When a neutral Cd monovacancy in K4CdBi2 [R-3m, #166] (28 atoms per supercell) is calculated with B1WC (remark: doubtful), the computed maximum bandgap in the neighbourhood of the Fermi energy is 0.661 eV.
We ran EAM (force field) on TiTa2Mo3 [P4/mmm] (remark: without LO-TO splitting) and found that its highest optical phonon frequency at Γ is 245 1/cm.
We ran hybrid DFT (HSE06) on Ga substituting for Zn in Rh2NiZn4 [I4/mmm] (1 in 16) (remark: doubtful: it includes the strain energy of another functional's geometry) and found that its energy of substitution is -0.80 eV.
We ran DFT (r2SCAN) on the cobalt monogermanide(100) surface [Pnma, #62] (10.7 Å thick film) (remark: doubtful: the reference from which the result counts may be unsound) and found that its specific surface energy is 1.87 J/m².
We ran DFT (r2SCAN) on the Sc3Ga2N5(010) surface [Immm, #71] (4.4 Å thick film) and found that its electron affinity χ is 2.56 eV.
We ran SevenNet-l3i5 (machine-learned potential) on Pt4AuSn [P21/m] and found that its formation energy from the elements is -0.20 eV/atom.
When a neutral Sb vacancy (site 1 of 3) in SbS [P-3m1] (36-atom cell, Sb-rich) is calculated with DFT (LDA) (remark: doubtful: it relaxed to a cell whose proportions differ from the given one's by over 8%), the ΔE_f is 1.23 eV.
When Cu4Ge2Se5S [P1] is calculated with DFT (r2SCAN), the formation energy referenced to the Cc phases of Cu2GeSe3 and Cu2GeS3 is 11.34 meV per atom.
We ran HSEsol on a slab cut parallel to the (001) plane of Co2Ni (approximately 10 Å thick, {100} in cubic notation, with rhodium replacing the outermost cobalt) and found that its computed band gap is 0.00 eV.
We ran hybrid DFT (HSE06) on the SrPtAuAl5(100) surface [Imm2, #44] (4.1 Å thick film) (remark: doubtful) and found that its density of states within about 0.2 eV of the Fermi energy is 0.434 states/eV per atom.
When an Ag substitutional on In in NaCl-type indium phosphide (6.25% Ag-doped) is calculated with DFT (r2SCAN), the density of states within about 0.4 eV of the Fermi energy is 0.423 states/eV per atom.
When the Zr5Cu2Al(100) surface [I4/mmm, #139] (6.4 Å thick film) is calculated with DFT-PBEsol, the density of states within about 0.2 eV of the Fermi energy is 1.153 states/eV per atom.
We ran DFT-PBEsol on a S substitutional on As in In2AsSb [P4/nmm, #129] (substituted fraction x = 1/8) and found that its density of states within about 0.4 eV of the Fermi energy is 0.404 states/eV per atom.
When Ca2RhIn8 [P4/mmm, #123] is calculated with DFT (r2SCAN), the density of states within about 0.4 eV of the Fermi energy is 0.390 states/eV per atom.
We ran DFT (r2SCAN) on the TiVAs(101) surface [P4/nmm, #129] (9.5 Å thick film) and found that its density of states within about 0.2 eV of the Fermi energy is 0.846 states/eV per atom.
When SrRuO3 [C2221] is calculated with TM, the density of states within about 0.4 eV of the Fermi energy is 0.595 states/eV per atom.
When a Cu substitutional on Ti in TiPd2 [I4/mmm, #139] (substituted fraction x = 1/9) is calculated with DFT-PBEsol, the density of states within about 0.4 eV of the Fermi energy is 0.624 states/eV per atom.
We ran DFT (r2SCAN) on the CsTl4I5(001) surface [Immm, #71] (12.5 Å thick film) and found that its electron affinity χ is 2.47 eV.
We ran DFT-PBEsol on a neutral O monovacancy (site 3 of 4) in MgZrNb2O8 [P2, #3] (48-atom supercell, referenced to the pure elements) and found that its ΔE_f is 6.57 eV.
When the MgLa2(001) surface [Cmcm, #63] (14.3 Å thick film) is calculated with SCAN+rVV10 (remark: doubtful: it includes the strain energy of another functional's geometry), the specific surface energy is 0.88 J/m².
When a (110) film of LaSb (about 15 Å thick, with Gd for the outermost La) is calculated with DFT-PBEsol, the density of states within about 0.2 eV of the Fermi energy is 1.378 states/eV per atom, the spin polarization near the Fermi level is -69.70 % and the largest atomic spin magnetic moment is 7.108 μ_B.
We ran DFT (r2SCAN) on Al substituting for Fe in ZrFeCo4 [F-43m] (1 in 4) and found that its density of states within about 0.4 eV of the Fermi energy is 0.908 states/eV per atom, its spin polarization near the Fermi level is -55.15 %, its net spin magnetization integrated over the cell is 31.74 μ_B and its largest atomic spin magnetic moment is 3.103 μ_B.
When the Ti5Mn4Co(110) surface [P4/mmm, #123] (6.2 Å thick film) is calculated with DFT-PBEsol (remark: doubtful), the specific surface energy is 2.71 J/m².
We ran optB88-vdW on the (101) surface of CaZn4Al2 [I4/mmm] (12.3 Å film) and found that its computed band gap is 0.00 eV.
When an Au substitutional on Cd in cadmium cyanamide [R-3m, #166] (substituted fraction x = 1/8) is calculated with DFT-PBEsol (remark: doubtful: the moment doesn't fit the electron count, so bands are partly filled on this k-mesh), the computed maximum bandgap in the neighbourhood of the Fermi energy is 0.795 eV and the computed electronic gap between occupied and empty levels is 0.000 eV.
We ran PET-OMat-S (machine-learned potential) on Ta2WCo9 [P-3m1] and found that its single-crystal elastic constant C44 is 112.0 GPa, its ν_VRH is 0.267, its speed of sound (longitudinal, polycrystalline) is 5.646 km/s, its polycrystalline transverse sound velocity is 3.185 km/s and its elastic-constant Debye temperature T_D is 462.3 K.
We ran SevenNet-0 (machine-learned potential) on Ni6CuAgSnPb11 [Pm, #6] and found that its volume per atom is 22.8 Å^3/atom.
When CaPb4Te5 [I4/m] is calculated with DFT-PBEsol, the formation energy from the elements is -0.62 eV/atom.
We ran hybrid DFT (HSE06) on the Cs3ReO4(100) surface [I-42m, #121] (13.4 Å thick film) and found that its electron affinity χ is 1.44 eV.
We ran hybrid DFT (HSE06) on W3MoSSe7 [Pm, #6] and found that its computed maximum bandgap in the neighbourhood of the Fermi energy is 1.426 eV and its computed electronic gap between occupied and empty levels is 1.426 eV.
When a neutral Y vacancy in YB [R-3m] (28-atom cell) is calculated with DFT-PBEsol, the density of states within about 0.4 eV of the Fermi energy is 0.682 states/eV per atom.
We ran SOGGA on Zr5Mo [P4/mmm] (remark: doubtful: it includes the strain energy of another functional's geometry) and found that its formation energy from the elements is 0.05 eV/atom.